{"compound": "amorphous In-Ga-Zn-O (In:Ga:Zn = 4:1:1)", "system": "O atom (bonded to 1 In, 1 Ga and 1 Zn at 1.80 to 2.15 Å), defect-free, quenched sample 6", "method": "LAK on r²SCAN geometries", "remark": "such values missed their lab check; a learned potential made the glass", "¹⁷O quadrupolar coupling constant C_Q [MHz]": 5.37}
{"compound": "the reaction Ru(cymene)(chd)* → Ru(cymene)* + chd* on Ru(10-11)", "system": "chd: 1,3-cyclohexadiene, cymene: p-cymene", "method": "r²SCAN+rVV10//rev-vdW-DF2", "remark": "the same calculation in rev-vdW-DF2 missed its lab check; the path may rise further; only an estimate, as no saddle converged", "reaction barrier measured from the adsorbed reactant [eV]": 1.32, "apparent activation barrier, referenced to the gas-phase reactant [eV]": -1.18}
{"compound": "gaseous PMe2(SiMe3)", "system": "name: dimethyl(trimethylsilyl)phosphine", "method": "CCSD(T)//ωB97X-D3(BJ)", "remark": "not checked against measurements", "ionisation energy (vertical) [eV]": 8.11, "adiabatic ionization potential [eV]": 7.37}
{"compound": "pristine W(110)", "system": "surface W atom (bonded to 10 W, and to 3 C of the adsorbate; 0.1 Å above the adsorbate-free surface's top heavy atom) beside intact adsorbed Mo(C6H6)2, coverage 0.88 per nm²", "method": "RPBE ΔSCF on r²SCAN+rVV10 geometries", "remark": "its lab check passed, but had no case like this; partly dissociated, with a bond stretched by over 18%", "binding energy of the W 4f7/2 photoemission line (zero at the Fermi level, calibrated using one measured line) [eV]": 31.28, "W 4f7/2 CLS relative to the substrate component [eV]": -0.11}
{"compound": "hydroxylated bixbyite Y2O3(111) facet with bridging OH groups at a density of 3.1 per square nanometre", "system": "reaction OH* + MeOH → OMe* + H2O (surface group's replacement), 1.94 nm² cell", "method": "rev-vdW-DF2//r²SCAN+rVV10", "remark": "not checked against measurements", "adsorption energy prior to reaction (negative values indicate binding) [eV]": -1.06}
{"compound": "interstitial hydrogen near the Si(001)/SiO2 interface (model 2)", "system": "3.9 Å into the amorphous SiO2 from interface 1, bonded to 1 H at charge +1, bonded to 1 H at charge -1", "method": "HSE06", "remark": "one site in one model; its rebonding leaves an atom further out short of a bond; the defect moves or rebonds away from this site; this method missed its lab check", "(0/-1) charge transition level above the a-SiO2 VBM [eV]": 4.67, "E_CBM(a-SiO2) − ε(0/-1) [eV]": 2.81}
{"compound": "gaseous Se(OH)(OEt)", "system": "name: ethoxo(hydroxo)selenium", "method": "G0W0@ωB97X-D3(BJ)//ωB97X-D3(BJ)", "binding energy of occupied level 7 counted down from the HOMO, degenerate levels counted once [eV]": 14.1, "binding energy of occupied level 8 counted down from the HOMO, degenerate levels counted once [eV]": 14.7, "binding energy of occupied level 9 counted down from the HOMO, degenerate levels counted once [eV]": 15.8, "binding energy of occupied level 10 counted down from the HOMO, degenerate levels counted once [eV]": 16.5, "binding energy of occupied level 11 counted down from the HOMO, degenerate levels counted once [eV]": 17.3}
{"compound": "aqueous scission of the germanium–oxygen bond in Ge(SiH3)3-OH (a molecular model for SiGe) by HF in the presence of H3O⁺", "system": "3 further explicit waters, etchant at 1 mol/L, its parts already together, associative path", "method": "ωB97M-V/SMD//B3LYP-D4", "remark": "this method missed its lab check; rough, as its top isn't a saddle", "Gibbs free energy of activation ΔG‡ at 25 °C for the greatest climb from the reactants or any previously reached minimum [kJ mol⁻¹]": 27.6, "log10 k (Eyring, per bond, k in s⁻¹, 25 °C, 1 M preassociated etchant)": 7.9}
{"compound": "an As dangling bond (backed by two Ga and one As) with Se in place of the As near the interface of Al2O3 on As-terminated GaAs(001)", "system": "1.2 Å into the GaAs from interface 2, the lower As-terminated (001) face of GaAs against Al2O3", "method": "HSE06", "remark": "one site in one model", "net spin moment of the cell at charge -1 [μB]": 1, "shortest bond distance from the Se atom, to a neighbouring Ga, charge state -1 [Å]": 2.440, "IAO charge of the Se atom, charge state -1 [e]": -0.19, "Hirshfeld spin moment of the As atom carrying the most spin, charge state -1 [μB]": 0.45}
{"compound": "Al3Ir", "space_group": "P63/mmc", "method": "PBEsol on rescaled r²SCAN geometries", "remark": "not checked against measurements", "bulk ballistic conductance per unit area along [1-100] at room temperature [×10¹⁵ S/m²]": 0.264}
{"compound": "monoclinic Ga2O3", "system": "N_O–Zr_Ga complex, in its lowest form at each charge", "method": "r2SCAN", "remark": "not checked against measurements", "lowest principal elastic dipole moment at charge 0 (positive sign: defect expands the lattice) [eV]": 11.1, "second-largest principal component of the elastic dipole tensor for charge state 0 (positive if the defect expands the lattice) [eV]": 12.2, "P1 in the 0 charge state (elastic dipole principal values ordered P1 ≥ P2 ≥ P3, positive for dilatation of the crystal) [eV]": 14.2}
{"compound": "baddeleyite-type HfO2", "system": "Sc_Hf–Cu_i complex, charge -1, spin 1/2, about C1 symmetry, nucleus: Cu with 3 O at 1.94 to 2.27 Å, 1 Sc at 2.58 Å and 3 Hf at 2.58 to 2.75 Å, part of the defect and with the most spin", "method": "PBEsol on HSE06 geometries", "remark": "transition-metal guests' couplings missed their lab check; this charge is never the stable one", "Fermi contact contribution to the ⁶³Cu hyperfine coupling [MHz]": 1868, "dipolar ⁶³Cu hyperfine coupling A_dip (A∥ = A_iso + 2A_dip) [MHz]": 40.0}
{"compound": "Pca2₁ ZrO2 with Si on 3.12% and Sn on 3.12% of the cation sites", "system": "stress-free, one quasi-random Zr30SiSnO64 cell, uniform polarization reversal with oxygen crossing the cation planes, through Pbcm", "method": "PBEsol", "remark": "not checked against measurements", "energy barrier to polarisation reversal, ΔEb [meV per formula unit]": 149.5, "total energy change on polarization reversal with the dopant configuration frozen [meV per formula unit]": 1.8, "ferroelectric polarization Ps along c, half of the total reversal 2P_s [μC cm⁻²]": 78.3}
{"compound": "O-terminated TiN(111) (1 ML of O on the sites of the next N layer, with H on one third of the O atoms)", "system": "F atom (in C4HF5, which has no bond to the surface; bonded to C; F-C 1.32 Å; one of 4 alike) of reacted hexafluorobutadiene (split into C4HF5 (with H from the slab, with no bond to the surface) and HF (with H from the slab, with no bond to the surface)), coverage 1.08 per nm²", "method": "r²SCAN ΔSCF on r²SCAN+rVV10 geometries", "remark": "not checked against measurements; an idealized termination; other products may be lower", "ΔEB(F 1s) + Φ(adsorbate-free surface), relative to gaseous C4F6 F bonded to C at 1.31 Å [eV]": -3.64, "initial-state part of the F 1s shift (relative to F bonded to C in gaseous C4F6, F-C 1.31 Å, after adding the adsorbate-free surface's work function) [eV]": -2.26, "final-state (screening) part of the F 1s shift (relative to F bonded to C in gaseous C4F6, F-C 1.31 Å, after adding the adsorbate-free surface's work function) [eV]": -1.38}
{"compound": "amorphous Nb2O5", "system": "reaction Nb-O + NH3 → Nb-NH2 + H-O of one molecule with one Nb-O bond, at one 2.01 Å bond picked as typical, with the attacked Nb bonded to 5 O, and the leaving O to 3 Nb at angles of 105° and 124° to the bond", "method": "transition-state theory on r²SCAN+rVV10", "remark": "not checked against measurements; a learned potential made the glass; other bonds change too; the search is unsure in glasses with a metal; rough, as the saddle's unstable mode wasn't resolved; no tunnelling or back reaction", "log₁₀ k_eff (effective rate per bond in s⁻¹, equilibrium with 1 bar gas, 400 °C)": -9.1, "log₁₀ k_eff (effective rate per bond in s⁻¹, equilibrium with 1 bar gas, 900 °C)": -3.3}
{"compound": "SiH3N(CH3)2 at Ni-terminated Ni2Si(100) (δ phase, b < a < c axis convention) precovered by 13.4 Si per nm²", "system": "1.05 nm² cell", "method": "RPBE//rev-vdW-DF2", "remark": "the same calculation in rev-vdW-DF2 missed its lab check on clean surfaces; the surface itself rearranges", "Ead (negative = bound) [eV]": 0.13}
{"compound": "HfSiO4", "space_group": "I41/amd", "system": "Ni on Hf's site, charge -1, spin 3/2, about Cs symmetry, nucleus: O with 1 Si at 1.62 Å and 1 Hf at 2.09 Å, 2.35 Å from the atom with the most spin", "method": "HSE06", "¹⁷O A-tensor eigenvalue of smallest magnitude [MHz]": -5.92, "¹⁷O principal hyperfine coupling constant (middle by magnitude) [MHz]": -6.21, "largest-magnitude principal value of the ¹⁷O hyperfine tensor [MHz]": -25.1, "core contribution to the ¹⁷O Fermi contact term [MHz]": 4.82}
{"compound": "amorphous In-Ga-Zn-O (In:Ga:Zn = 1:2:1)", "system": "H atom (neighbours Ga at 1.63 Å (which has 3 O), In at 2.29 Å (4 O), In at 2.31 Å (5 O); nearest O at 2.56 and 2.62 Å) at an O vacancy holding one H (charge 0; as H on metal; the missing O was bonded to 2 In and 1 Ga; nearest metals Ga at 2.0 Å, In at 2.1 Å, In at 2.2 Å, In at 3.2 Å and Zn at 3.3 Å)", "method": "LAK on r²SCAN geometries", "remark": "a learned potential made the glass; it may ionize in a larger cell; this form is never the stable one in HSE06", "atomic s spin population ρs in the PAW sphere [electrons]": 0.009}
{"compound": "CoCp2 adsorbed on bare θ-TaN(0001), ending in Ta", "system": "coverage 1.12 per nm², intact", "method": "rev-vdW-DF2", "remark": "partly dissociated, with a bond stretched by over 18%; the surface is metastable, as it has a lower form", "shortest bond from adsorbate Co to surface Ta [Å]": 2.40}
{"compound": "(101) face of alpha-cristobalite SiO2 carrying 4.9 hydroxyls per square nanometre as single silanols", "system": "C atom (in C6H17HfN2S; bonded to 3 H and N; one of 2 alike) of the adsorbed product of the step O-Hf(NEtMe)3* + H2S → O-Hf(NEtMe)2(SH)* + HNEtMe (earlier: Hf(NEtMe)4 binds at O-H and loses NEtMe as HNEtMe), coverage 0.61 per nm²", "method": "PBEsol ΔSCF on r²SCAN+rVV10 geometries", "remark": "not checked against measurements; the product may have lower forms", "carbon 1s core-electron binding-energy shift relative to C bonded to 3 H and N in gaseous Hf(NEtMe)4, averaged over 4 such atoms [eV]": -0.18}
{"compound": "H-Ge(111) surface with each top Ge atom singly terminated", "system": "etch step (*Ge)3GeCl + Cl2(g) → (*Ge)2GeCl2 + *GeCl (Cl2 breaking the Ge-Ge back bond), 1.25 nm² cell", "method": "RPBE//r²SCAN+rVV10", "remark": "r2SCAN+rVV10 missed its lab check on barriers; a lower path may exist", "activation energy from the adsorbed state [eV]": 0.88, "transition state energy ETS referenced to the free reactants [eV]": 0.96, "overall activation barrier ΔE‡ (largest uphill difference between any state and a subsequent one) [eV]": 0.96}
{"compound": "HF2⁻-induced Si–N bond scission at the SiF2-NH unit of the silicon nitride model ring SiF2NH(SiH2NH) in water", "system": "3 further explicit waters, etchant at 1 mol/L, associative path", "method": "ωB97M-V/SMD//B3LYP-D4", "remark": "this method missed its lab check", "relative electronic energy of the pre-reactive complex (separated reactants set to zero) [kJ mol⁻¹]": -25.8, "electronic energy of TS1 (Si–F bond formation) relative to the isolated reactants [kJ mol⁻¹]": -28.5, "ΔE_elec of the first intermediate (adduct) vs. separated reactants [kJ mol⁻¹]": -77.5, "electronic energy of the second saddle point (2 H transferred) relative to the separated-reactant asymptote [kJ mol⁻¹]": -51.9, "electronic energy of the adduct intermediate IM2 with respect to the separated reactants [kJ mol⁻¹]": -134.2, "electronic energy of INT3 (adduct) relative to the separated reactants [kJ mol⁻¹]": -134.2}
{"compound": "alpha-Al2O3", "space_group": "R-3c", "system": "interstitial Pt, net spin 1 μB at charge +1 and 0 μB at charge 0", "method": "HSE06", "remark": "such values missed their lab check", "energy released on relaxing charge state +1 from the equilibrium geometry of charge state 0 to its own [eV]": 1.93, "energy released on relaxing charge state 0 from the equilibrium geometry of charge state +1 to its own [eV]": 2.00}
{"compound": "pristine Cu(100)", "system": "Hf atom (bonded to 4 Cl, and to 5 Cu of the surface) of intact adsorbed HfCl4, coverage 0.99 per nm²", "method": "r²SCAN ΔSCF on r²SCAN+rVV10 geometries", "remark": "its lab check passed, but had no case like this; its calibration, in a metal, may not carry over; less sure for a transition metal in a compound", "binding energy of the Hf 4f7/2 photoemission line (zero at the Fermi level, calibrated using one measured line) [eV]": 15.95}